Calculations on a neutral Fᵢ center in NiMnF₄ (Cmmm, orthorhombic) (24-atom simulation cell) with PBEsol yield a total spin moment per cell of 11 Bohr magnetons.
With vdW-DF-cx, we obtain for a Ti_{Lu} center in AuCu3-type Pd₃Lu (25% Ti doping) (remark: doubtful) a DOS within ~0.4 eV of EF of 0.395 states/eV per atom.
With PBE0@PBE, we obtain for a (112̄0)-oriented surface of ordered Cd₀.₅Zn₀.₅S (P3m1, trigonal) (7.9 Å thick film) a conduction band minimum below the vacuum level of 3.28 eV.
Calculations on a N_{O} center (site 4 of 4) in Ti₂SrBaO₆ (Amm2, orthorhombic) (16.7% N doping) with PBEsol (remark: doubtful) yield a highest spin magnetic moment among all atomic sites of 0.478 Bohr magnetons.